DFT results

aluminum contact on silicon, Al(001)/Si(001), with carbon replacing silicon at the interface, 1.69×10¹⁴ per cm²
functional: r2SCAN meta-GGA
remark: the contact is strongly strained; an idealized interface; this method failed its lab check
segregation energy relative to bulk silicon: -1.16 eV

N-doped CoSi2/Si(001) interface, 7-fold model (N on Si site), 0.84×10¹⁴ per cm²
functional: r2SCAN meta-GGA
remark: another sort of site lies lower; the contact is strongly strained; an idealized interface; this method failed its lab check
segregation energy relative to bulk silicon: -0.48 eV
dopant energy at the interface relative to that in bulk CoSi2: -2.46 eV

Be substituting for Ga at the Al(001)/GaAs(001) interface, As-terminated, 1.56×10¹⁴ per cm²
functional: HSE06 hybrid DFT
remark: the reference site may not be converged; an idealized interface; the same calculation in r2SCAN failed its lab check on Si and Ge
dopant energy at the interface relative to that in bulk GaAs: -0.50 eV

B in place of Al or Ga at the interface of Al0.25Ga0.75N on GaN(0001), 2.85×10¹⁴ per cm²
functional: r2SCAN meta-GGA
dopant energy at the interface relative to that in bulk GaN: -0.07 eV
dopant energy at the interface relative to that in bulk Al0.25Ga0.75N: 0.05 eV
impurity transfer energy from bulk GaN to bulk Al0.25Ga0.75N: -0.12 eV
band offset shift (Al0.25Ga0.75N − GaN): -0.02 eV

P in place of Si at the interface of Al(001) on Si(001), 1.69×10¹⁴ per cm²
functional: HSE06 hybrid DFT
remark: the contact is strongly strained; the reference site may not be converged; a lone dopant may differ; an idealized interface; the same calculation in r2SCAN failed its lab check
segregation energy relative to bulk silicon: -1.57 eV

interstitial Na at the GaAs/Ge(001) interface, 1.55×10¹⁴ per cm²
functional: r2SCAN meta-GGA
segregation energy relative to bulk germanium: -0.09 eV
dopant energy at the interface relative to that in bulk GaAs: -0.19 eV
site energy inside GaAs with respect to that inside Ge: 0.10 eV

C in place of Si at the interface of ZrSi2(010) on Si(001), 0.42×10¹⁴ per cm²
functional: r2SCAN meta-GGA
remark: another sort of site lies lower; the contact is strongly strained; an idealized interface; this method failed its lab check
segregation energy relative to bulk silicon: -0.25 eV
dopant energy at the interface relative to that in bulk ZrSi2: -1.19 eV

C-doped TiSi(111)/Si(001) interface (C on Si site), 1.12×10¹⁴ per cm²
functional: HSE06 hybrid DFT
remark: another sort of site lies lower; an idealized interface; the same calculation in r2SCAN failed its lab check
segregation energy relative to bulk silicon: -1.04 eV
dopant energy at the interface relative to that in bulk TiSi: -1.62 eV
site energy inside TiSi with respect to that inside Si: 0.58 eV
change in n-type Schottky barrier height (doped − undoped): -0.01 eV

C49-TiSi2(010)/Si(001) interface with Ge substituted for Si, 1.69×10¹⁴ per cm²
functional: r2SCAN meta-GGA
remark: the contact is strongly strained; an idealized interface; this method failed its lab check
segregation energy relative to bulk silicon: -0.15 eV
E_interface − E_bulk(C49-TiSi2) of the dopant: -0.49 eV
ΔE_partition (Si → C49-TiSi2): 0.35 eV

Se in place of As at the interface of In0.25Ga0.75As on GaAs(001), 1.56×10¹⁴ per cm²
functional: HSE06 hybrid DFT
dopant energy at the interface relative to that in bulk GaAs: -0.11 eV
dopant energy at the interface relative to that in bulk In0.25Ga0.75As: 0.04 eV
impurity transfer energy from bulk GaAs to bulk In0.25Ga0.75As: -0.15 eV

SiO2/4H-SiC(0001) junction with an interfacial K interstitial, 1.74×10¹⁴ per cm²
functional: HSE06 hybrid DFT
remark: a lone dopant may differ; an idealized interface; this method failed its lab check
difference in dopant formation energy, interface minus bulk 4H-SiC: -11.66 eV

interstitial H at the Si0.5Ge0.5/Si(111) interface, 0.65×10¹⁴ per cm²
functional: r2SCAN meta-GGA
remark: the alloy is an ordered stand-in
segregation energy relative to bulk silicon: 0.00 eV
dopant energy at the interface relative to that in bulk Si0.5Ge0.5: -0.01 eV

Al-doped CoSi2/Si(001) interface, 7-fold model (Al on Si site), 0.84×10¹⁴ per cm²
functional: r2SCAN meta-GGA
remark: another sort of site lies lower; the contact is strongly strained; an idealized interface; this method failed its lab check
segregation energy relative to bulk silicon: -1.01 eV
dopant energy at the interface relative to that in bulk CoSi2: -0.14 eV

S in place of Si at the interface of Y3Si5(0001) on Si(111), 1.3×10¹⁴ per cm²
functional: HSE06 hybrid DFT
remark: a lone dopant may differ; an idealized interface; the same calculation in r2SCAN failed its lab check
segregation energy relative to bulk silicon: -2.78 eV
dopant energy at the interface relative to that in bulk Y3Si5: 0.06 eV
site energy inside Y3Si5 with respect to that inside Si: -2.85 eV
change in n-type Schottky barrier height (doped − undoped): -0.03 eV

In-doped NiGe(010)/Ge(001) interface (In on Ge site), 1.55×10¹⁴ per cm²
functional: HSE06 hybrid DFT
remark: an idealized interface; the same calculation in r2SCAN failed its lab check
segregation energy relative to bulk germanium: -1.01 eV
dopant energy at the interface relative to that in bulk NiGe: -0.33 eV
site energy inside NiGe with respect to that inside Ge: -0.67 eV

Ga in place of Si at the interface of WSi2(110) on Si(001), 1.12×10¹⁴ per cm²
functional: HSE06 hybrid DFT
remark: an idealized interface; the same calculation in r2SCAN failed its lab check
segregation energy relative to bulk silicon: -1.36 eV
dopant energy at the interface relative to that in bulk WSi2: -0.95 eV
site energy inside WSi2 with respect to that inside Si: -0.41 eV
change in n-type Schottky barrier height (doped − undoped): -0.07 eV

NiSi2(110)/Si(110) interface with In substituted for Si, 0.8×10¹⁴ per cm²
functional: r2SCAN meta-GGA
remark: an idealized interface; this method failed its lab check
segregation energy relative to bulk silicon: -1.06 eV
dopant energy at the interface relative to that in bulk NiSi2: -0.24 eV
change in n-type Schottky barrier height (doped − undoped): 0.02 eV

substitutional Sn on the Ge site at the GeO2/Ge(001) interface, 1.55×10¹⁴ per cm²
functional: r2SCAN meta-GGA
remark: an idealized interface; this method failed its lab check
segregation energy relative to bulk germanium: -0.08 eV
dopant-induced potential step at the GeO2/Ge interface (positive when GeO2 bands rise relative to Ge): 0.01 eV

Cl interstitial at the B-type NiSi2(111)/Si(111) interface, 1.95×10¹⁴ per cm²
functional: r2SCAN meta-GGA
remark: another sort of site lies lower; an idealized interface; this method failed its lab check
segregation energy relative to bulk silicon: -0.93 eV
dopant energy at the interface relative to that in bulk NiSi2: -3.71 eV
site energy inside NiSi2 with respect to that inside Si: 2.78 eV
change in n-type Schottky barrier height (doped − undoped): -0.53 eV

N substituting for Ge or Si at the Si/Si0.75Ge0.25(001) interface, 1.66×10¹⁴ per cm²
functional: HSE06 hybrid DFT
remark: another sort of site lies lower; the alloy is an ordered stand-in; a nearly equal site gives another shift
dopant energy at the interface relative to that in bulk Si0.75Ge0.25: -0.02 eV
segregation energy relative to bulk silicon: -0.12 eV
energy of transfer from bulk Si0.75Ge0.25 to bulk silicon: 0.11 eV
shift in band alignment of silicon with respect to Si0.75Ge0.25: -0.05 eV

F_i at the Ti3SiC2(0001)/4H-SiC(0001) interface, 3.05×10¹⁴ per cm²
functional: r2SCAN meta-GGA
remark: the reference site may not be converged; a lone dopant may differ; an idealized interface; this method failed its lab check on Si and Ge
difference in dopant formation energy, interface minus bulk 4H-SiC: -4.06 eV
dopant energy at the interface relative to that in bulk Ti3SiC2: -0.65 eV
impurity partitioning energy in Ti3SiC2 with respect to bulk 4H-SiC: -3.41 eV

Sb substituting for Si at the C54-TiSi2(111)/Si(001) interface, 1.12×10¹⁴ per cm²
functional: r2SCAN meta-GGA
remark: the reference site may not be converged; an idealized interface; this method failed its lab check
segregation energy relative to bulk silicon: -1.00 eV
interface segregation energy relative to bulk C54-TiSi2: -1.08 eV
dopant redistribution energy from Si bulk into C54-TiSi2 bulk: 0.08 eV

Sb in place of Si at the interface of WSi2(110) on Si(001), 1.12×10¹⁴ per cm²
functional: r2SCAN meta-GGA
remark: a nearly equal site gives another shift; the reference site may not be converged; an idealized interface; this method failed its lab check
segregation energy relative to bulk silicon: -0.89 eV
dopant energy at the interface relative to that in bulk WSi2: -2.45 eV
site energy inside WSi2 with respect to that inside Si: 1.55 eV

Zn impurity at the Ga site of the ZrB2(0001)/GaN(0001) heterointerface, 0.71×10¹⁴ per cm²
functional: r2SCAN meta-GGA
remark: the reference site may not be converged; an idealized interface; this method failed its lab check on Si and Ge
dopant energy at the interface relative to that in bulk GaN: -0.41 eV

P-on-As substitutional defect at the interface of AlAs on (001)-oriented GaAs, 1.56×10¹⁴ per cm²
functional: r2SCAN meta-GGA
dopant energy at the interface relative to that in bulk GaAs: -0.11 eV
dopant energy at the interface relative to that in bulk AlAs: 0.00 eV
impurity transfer energy from bulk GaAs to bulk AlAs: -0.11 eV
band offset shift (AlAs − GaAs): 0.00 eV

B in place of Si at the interface of Ti(0001) on 4H-SiC(0001), 3.05×10¹⁴ per cm²
functional: HSE06 hybrid DFT
remark: the reference site may not be converged; a lone dopant may differ; an idealized interface; the same calculation in r2SCAN failed its lab check on Si and Ge
difference in dopant formation energy, interface minus bulk 4H-SiC: -2.33 eV

As in place of Ge at the interface of NiGe(212) on Ge(001), 1.55×10¹⁴ per cm²
functional: r2SCAN meta-GGA
remark: the contact is strongly strained; the reference site may not be converged; an idealized interface; this method failed its lab check
segregation energy relative to bulk germanium: -0.89 eV
dopant energy at the interface relative to that in bulk NiGe: -0.25 eV
site energy inside NiGe with respect to that inside Ge: -0.64 eV

Pt in place of Ti at the interface of C54-TiSi2(311) on Si(111), 0.43×10¹⁴ per cm²
functional: r2SCAN meta-GGA
remark: another sort of site lies lower; the contact is strongly strained; an idealized interface; this method failed its lab check
interface segregation energy relative to bulk C54-TiSi2: -1.48 eV

NiSi2(001)/Si(001) interface with Te substituted for Si, 1.69×10¹⁴ per cm²
functional: r2SCAN meta-GGA
remark: a lone dopant may differ; an idealized interface; this method failed its lab check
dopant energy at the interface relative to that in bulk NiSi2: -1.23 eV

substitutional Ni on the Ti site at the C54-TiSi2(010)/Si(001) interface, 0.67×10¹⁴ per cm²
functional: r2SCAN meta-GGA
remark: another sort of site lies lower; the contact is strongly strained; an idealized interface; this method failed its lab check
interface segregation energy relative to bulk C54-TiSi2: -1.39 eV

Cd-for-Al or Cd-for-Ga substitution at the heterointerface of Al0.5Ga0.5As on (001)-oriented GaAs, 0.78×10¹⁴ per cm²
functional: r2SCAN meta-GGA
dopant energy at the interface relative to that in bulk GaAs: 0.03 eV
dopant energy at the interface relative to that in bulk Al0.5Ga0.5As: -0.03 eV

Pt in place of Co at the interface of CoSi2(110) on Si(110), 1.59×10¹⁴ per cm²
functional: HSE06 hybrid DFT
remark: the contact is strongly strained; an idealized interface; the same calculation in r2SCAN failed its lab check
dopant energy at the interface relative to that in bulk CoSi2: -0.06 eV